r2SCAN+rVV10 run on Tl5Br2F3 (C2/m) finished: average net Bader charge per Tl atom = 0.75 e, average net Bader charge per Br atom = -0.67 e, average net Bader charge per F atom = -0.80 e
r²SCAN run on Sc6Rh2Ag intermetallic (Immm) finished: interband ε_2 at 0.5 eV = 65, interband ε_2 at 0.75 eV = 50, interband ε_2 at 1 eV = 40, interband ε_2 at 1.25 eV = 34, interband ε_2 at 1.5 eV = 25, interband ε_2 at 2 eV = 17
r²SCAN run on LuAlB4 (Pbam) finished: shear elastic modulus = 160 GPa, Young modulus = 374 GPa, Poisson's coefficient ν = 0.17, mass per unit volume = 6.95 g/cm3, bulk modulus = 184 GPa, universal anisotropy = 0.77
r2SCAN+rVV10 run on rubidium cerium copper bromide (RbCeCuBr6) (P-1) finished: rubidium 4p occupation number per atom = 6.0, occupied Rb 4p band center relative to the Fermi level = -10.44 eV, cerium 5d occupation number per atom = 1.8, cerium 4f occupation number per atom = 1.1, occupied Ce 4f band center relative to the Fermi level = -0.65 eV, copper 3d occupation number per atom = 9.5
r²SCAN run on Ca2Ag4InAl3 intermetallic (P-4m2) finished: reflection dip wavelength λ_dip = 400 nm, R at the reflectance dip = 41 %
r²SCAN run on CaAu5Ga2 (Immm) finished: interband ε_2 at 0.5 eV = 81, interband ε_2 at 0.75 eV = 49, interband ε_2 at 1 eV = 42, interband ε_2 at 1.25 eV = 31, interband ε_2 at 1.5 eV = 25, interband ε_2 at 2 eV = 16
r²SCAN run on tantalum cobalt phosphide (Ta2CoP) (P21/m) finished: shear elastic modulus = 132 GPa, Young modulus = 338 GPa, Poisson's coefficient ν = 0.28, mass per unit volume = 13.2 g/cm3, bulk modulus = 250 GPa, universal anisotropy = 0.28
HSE run on Rb4GaBr5 (I4) finished: computed energy band gap = 4.38 eV
r²SCAN run on Ti5Pd5Cu2 intermetallic (C2/m) finished: titanium 3d density of states at the Fermi energy per eV per titanium atom = 0.87, palladium 4d density of states at the Fermi energy per eV per palladium atom = 0.18, copper 3d density of states at the Fermi energy per eV per copper atom = 0.11
r²SCAN run on Sc4PdAg intermetallic (F-43m) finished: computed energy band gap = 0.00 eV
r2SCAN+U run on SrEuNiO2Br2 (I4mm) finished: E_above_hull = 133 meV/atom, mass per unit volume = 5.92 g/cm3
r²SCAN run on NdGa3(BO3)4 (R32) finished: K/μ = 2.97, longitudinal acoustic velocity = 7.47 km/s, speed of sound (transverse waves) = 3.60 km/s, average elastic wave velocity v_m = 4.05 km/s, θ_D = 564 K, minimum lattice thermal conductivity κ_min = 1.8 W m⁻¹ K⁻¹